Calculated properties

| Formula | Space group | System | Functional | Calculated smallest valence-to-conduction band gap at the same k-point [eV] |
|---|---|---|---|---|
| Pb₅S₃Se₂ | R3̄m | under biaxial strain of +4.5% in the (0001) plane | DFT-HSE06 | 0.788 |